- migration of Ti atoms through the bulk ruthenium lattice: r2SCAN+rVV10 (remark: the same calculation in r2SCAN missed its lab check) total activation energy for diffusion 5.29 eV